When a (100)-oriented GaAl₄N₅ surface in I4̄ (3.5 Å thin film) is calculated with HSEsol, the IP is 6.21 eV.

When the (100) surface of ZrTiO4 in P-421m (4.7 Å film) is calculated with HSE06 hybrid DFT, the IP is 8.84 eV.

When a freestanding sheet of ScAgP₂Se₆ in P3̄1c (3-layer stack) is calculated with r²SCAN+D3(BJ)-ATM, the IP is 5.89 eV.

When a (112̄0)-oriented ScTlGeBr₆ surface in P312 (10.5 Å thin film) is calculated with r2SCAN meta-GGA, the IP is 6.62 eV.

We ran r²SCAN+rVV10+SOC on a sheet of TiGeTe4 in Cmc21 (2 layers) and found that its IP is 4.60 eV.

When a (100)-oriented film of CaAl₂Te₄ (≈12-Å-thick layer with the outermost Te substituted by S, indices in the ordered crystal's lattice basis) is calculated with HSE06 hybrid DFT, the IP is 6.10 eV.

We ran MS1 on a freestanding sheet of TiCl₂ (titanium dichloride) in Fmm2 (3-layer stack) and found that its IP is 4.19 eV.

When the (010) surface of CsMgTlTe2 in C2/m (9.4 Å film) is calculated with r2SCAN meta-GGA, the IP is 4.45 eV.

We ran MGGAC on a (100)-oriented film of BaYb₂NiO₅ (with a thickness of about 7 Å) (remark: doubtful; 4f levels left out) and found that its IP is 2.98 eV.

When the (110) surface of MnGa2O4 in C2/m (14.3 Å film) is calculated with r²SCAN+rVV10 (remark: not the ground state), the IP is 4.61 eV.

When a (100)-oriented RbAu₂PSe₄ surface in I222 (12.8 Å thin film) is calculated with TM, the IP is 4.90 eV.

When a sheet of Mg2VI6 in C2/m (1 layer) is calculated with r²SCAN+rVV10, the IP is 5.42 eV.

When the (100) surface of inverse trirutile Cr2WO6 in P42/mnm (9.1 Å film) is calculated with r2SCAN meta-GGA (remark: not the ground state), the IP is 6.01 eV.

When a (101̄0)-oriented SnSiGe₂ surface in P3̄m1 (film thickness: 14.3 Å, termination: H) is calculated with r²SCAN+SOC, the IP is 4.37 eV.

We ran HSE06 hybrid DFT on a (112̄0)-oriented In₃Al₂PSb₄ surface in R3m (8.8 Å thin film) and found that its IP is 5.21 eV.

When a (100)-oriented wurtzite-derived Mg₂SbN₃ surface in Cmc2₁ (10.3 Å thin film) is calculated with r2SCAN meta-GGA, the IP is 5.06 eV.